Computed values

At the rev-vdW-DF2 level, the reaction RuH(PF3)* → RuH* + PF3* on Al/Ru-terminated RuAl(110) (remark: the saddle has no imaginary mode on a rigid slab) shows a Ru–F distance in the transition state, breaking bond of 3.02 Å, a transition-state net Bader charge of the adsorbate of -0.72 e and a ΔE_ZPE‡ for the forward reaction of -0.01 eV.